First-principles data

| formula | symmetry | case | theory | theoretical bandgap [eV] | expt. |
|---|---|---|---|---|---|
| Sn2GeSiO8 | P2/m | +4.5% biaxial strain in the (001) plane, other dimensions held | GGA-PBEsol | 0.40 | - |
| MoWO6 | - | two-dimensional structure, under an in-plane biaxial strain of +1.6% | MS2 | 1.66 | - |
| tetragonal AlGaAs2 | P-4m2 | biaxially strained by -4.5% in the (001) plane, cell otherwise fixed | HSE06@PBE | 1.72 | - |
| tetragonal NaLaS2 (sodium lanthanum sulfide) | I4_1/amd | - | GGA-PBEsol | 2.29 | - |
| monoclinic Ti3HfSi4 | P2_1/m | - | PW91 | 0.00 | - |
| defect chalcopyrite cadmium gallium selenide | - | (001) in-plane biaxial strain of -2% | GGA-PBEsol | 1.32 | unstrained CdGa2Se4 (defect chalcopyrite, I-4): band gap 2.43 eV (298 K) |
| monoclinic Al3GaAs3Sb | Cm | applied [001]–[010] shear of +1.5% | HSE06@PBE | 1.50 | - |
| LuAlO3 | I4/mcm | on the lattice of ScAlO3 | GGA-PBE | 4.37 | - |